Computed values

We ran rev-vdW-DF2 on Pb2Cd3S4Se (space group Imm2) and found that its electron effective mass is 1.14 m_e.